First-principles data

With SevenNet-0 (machine-learned potential), we obtain for ilmenite-type LiNbO3 (+1.8% shear strain between [1-100] and [0001]) an energy relative to the unstrained cell of 0.221 meV/atom and a shear stress of 0.330 GPa. Calculations on CoAu4Cu3 [P3m1] with PET-OMat-S (machine-learned potential) yield a shear modulus (Hill average) of 23.72 GPa, a Young's modulus (Hill average) of 67.31 GPa, an elastic constant C11 of 172.5 GPa, an elastic constant C12 of 134.4 GPa, an elastic constant C13 of 106.8 GPa and an elastic constant C33 of 200.1 GPa. Calculations on ZnIn2SnN4 [Pm] with PET-OMAD-S (machine-learned potential) yield a formation energy of -0.01 eV per atom. With DFT (r2SCAN), we obtain for CuAu2Sb [Pmmm] (remark: doubtful) a density of states within about 0.2 eV of the Fermi level of 0.357 states/eV per atom and a mean Fermi velocity of 10.09 10⁵ m/s.